Formula & Space group & System & Theory & Remark & Result \\
\hline
monoclinic BiSb$_3$Te$_6$ & C2, No. 5 & - & r2SCAN & - & DOS within ~0.4 eV of E$_F$ 0.567 states/eV per atom \\
tetragonal Cu$_2$AgNi & I4/mmm, No. 139 & neutral H in an interstitial position (H$_\text{i}$), periodic cell with 32 atoms & HSE06 & - & DOS within ~0.4 eV of E$_F$ 0.261 states/eV per atom \\
orthorhombic Ag$_4$RbFr$_3$ & Pmmm, No. 47 & - & BEEF-vdW & - & DOS within ~0.4 eV of E$_F$ 0.083 states/eV per atom \\
hexagonal Nb$_3$S$_4$ & P6$_3$/m, No. 176 & Ti replacing Nb (TiNb), sublattice concentration 1/12 & MS1 & - & DOS within ~0.4 eV of E$_F$ 0.373 states/eV per atom \\
hexagonal Ag$_6$Y$_2$Ca & P6/mmm, No. 191 & neutral Y-on-Ag antisite (YAg), periodic cell with 27 atoms & OFR2 & - & DOS within ~0.4 eV of E$_F$ 0.644 states/eV per atom \\
Ca2N & R-3m & O substituting for N, 1 in 16 & SCAN+rVV10 & - & DOS within ~0.4 eV of E$_F$ 0.286 states/eV per atom \\
trigonal GaScMg & P31m, No. 157 & neutral Mg-site vacancy (VMg), periodic cell with 27 atoms & HSE06 & - & DOS within ~0.4 eV of E$_F$ 0.343 states/eV per atom \\
tetragonal GaCoV$_2$ & P4/mmm, No. 123 & - & SOGGA11 & - & DOS within ~0.4 eV of E$_F$ 1.229 states/eV per atom \\
tetragonal Zr$_{12}$HfMg$_3$ & P4/mmm, No. 123 & neutral Mg-on-Zr antisite (MgZr) (site 5 of 5), periodic cell with 32 atoms & r2SCAN & - & DOS within ~0.4 eV of E$_F$ 1.078 states/eV per atom \\
tetragonal AgPd$_4$La$_2$Si$_3$ & P-4m2, No. 115 & Cu replacing Pd (CuPd) (site 2 of 3), sublattice concentration 1/16 & r2SCAN+SOC & - & DOS within ~0.4 eV of E$_F$ 0.518 states/eV per atom \\
monoclinic Ir$_4$Si$_5$ & P2$_1$/m, No. 11 & Sb replacing Ir (SbIr) (next to 3 Ir and 7 Si), sublattice concentration 1/16 & r2SCAN+SOC & - & DOS within ~0.4 eV of E$_F$ 0.192 states/eV per atom \\
cubic Mn$_2$W & Fd-3m, No. 227 & Fe replacing Mn (FeMn), sublattice concentration 1/16 & optB86b-vdW & - & DOS within ~0.4 eV of E$_F$ 1.292 states/eV per atom \\
hexagonal SnHf$_4$AsN$_2$ & P-6m2, No. 187 & W replacing Hf (WHf) (site 2 of 2), sublattice concentration 1/16 & N12 & - & DOS within ~0.4 eV of E$_F$ 0.384 states/eV per atom \\
tetragonal Cu$_5$Ag$_3$ & P4mm, No. 99 & Ni replacing Ag (NiAg) (site 2 of 3), sublattice concentration 1/12 & PBEsol & - & DOS within ~0.4 eV of E$_F$ 0.316 states/eV per atom \\
Mg3YCu8 & P1 & neutral Mg-on-Cu antisite (site 1 of 4), 36-atom cell & optB88-vdW & - & DOS within ~0.4 eV of E$_F$ 0.442 states/eV per atom \\
hP12-WB$_2$ & P6$_3$/mmc, No. 194 & vanadium replacing W, sublattice concentration 1/16 & HISS & - & DOS within ~0.4 eV of E$_F$ 0.205 states/eV per atom \\
tetragonal PtCrMo$_2$N & P4/mmm, No. 123 & neutral Mo-site vacancy (VMo), periodic cell with 30 atoms & r2SCAN+rVV10 & doubtful & DOS within ~0.4 eV of E$_F$ 0.715 states/eV per atom; spin polarization P close to the Fermi level -5.97 %; net spin magnetisation per cell 6.826 Bohr magnetons; largest local spin magnetic moment μ$_{spin}$ 2.260 Bohr magnetons \\
orthorhombic La$_4$Mg$_3$ & Cmmm, No. 65 & Al replacing Mg (AlMg), sublattice concentration 1/12 & HSE06 & - & DOS within ~0.4 eV of E$_F$ 1.088 states/eV per atom \\
cubic BiCa$_2$O$_4$ & Fd-3m, No. 227 & neutral Bi-site vacancy (VBi), periodic cell with 56 atoms & r2SCAN & - & DOS within ~0.4 eV of E$_F$ 0.229 states/eV per atom \\
HfRhNi4 & F-43m & Cu substituting for Rh, 1 in 4 & HSE06 & - & DOS within ~0.4 eV of E$_F$ 0.575 states/eV per atom \\
ZnVAlO4 & Imma & - & AM05 & - & DOS within ~0.4 eV of E$_F$ 0.370 states/eV per atom; spin polarization P close to the Fermi level 99.68 %; largest local spin magnetic moment μ$_{spin}$ 1.821 Bohr magnetons \\
tetragonal Sn$_3$In$_5$ & P4/mmm, No. 123 & neutral In-site vacancy (VIn) (site 2 of 3), periodic cell with 32 atoms & r2SCAN & doubtful & DOS within ~0.4 eV of E$_F$ 0.451 states/eV per atom \\
cubic Sn$_3$Ge$_5$ & P-43m, No. 215 & - & PBEsol+SOC & - & DOS within ~0.4 eV of E$_F$ 0.078 states/eV per atom \\
monoclinic Zn$_2$Ni$_7$Ca$_3$ & C2/m, No. 12 & Cu replacing Zn (CuZn), sublattice concentration 1/6 & r2SCAN+rVV10 & - & DOS within ~0.4 eV of E$_F$ 0.728 states/eV per atom \\
FePt2Ni & P4mm & neutral Fe vacancy, 32-atom cell & GAM & - & DOS within ~0.4 eV of E$_F$ 1.039 states/eV per atom; spin polarization P close to the Fermi level -51.15 %; net spin magnetisation per cell 30.96 Bohr magnetons; largest local spin magnetic moment μ$_{spin}$ 3.120 Bohr magnetons \\
cubic Cu$_3$Pt & Pm-3m, No. 221 & - & optB88-vdW & - & DOS within ~0.4 eV of E$_F$ 0.538 states/eV per atom \\
trigonal Pd$_2$Ge & P31m, No. 157 & - & MS1 & - & DOS within ~0.4 eV of E$_F$ 0.240 states/eV per atom \\
La5PdCu2 & Fmmm & Zn substituting for Pd, 1 in 4 & r2SCAN & - & DOS within ~0.4 eV of E$_F$ 1.156 states/eV per atom \\
RuRh2Al3 & P4/mmm & - & r2SCAN+rVV10+SOC & - & DOS within ~0.4 eV of E$_F$ 0.275 states/eV per atom \\
rhombohedral Al$_4$Pt$_2$Mn & R-3m, No. 166 & neutral Al interstitial (Al$_\text{i}$), periodic cell with 28 atoms & r2SCAN & - & DOS within ~0.4 eV of E$_F$ 0.397 states/eV per atom; spin polarization P close to the Fermi level -25.69 %; net spin magnetisation per cell 14.68 Bohr magnetons; largest local spin magnetic moment μ$_{spin}$ 3.701 Bohr magnetons \\
Y2IrNi3As4 & P-4m2 & neutral As-on-Ni antisite (4-fold site), 30-atom cell & r2SCAN & - & DOS within ~0.4 eV of E$_F$ 0.413 states/eV per atom \\
AgCu8In3 & P3m1 & Sn substituting for In (next to 3 Ag, 12 Cu and 1 In), 1 in 9 & HSE06 & - & DOS within ~0.4 eV of E$_F$ 0.230 states/eV per atom \\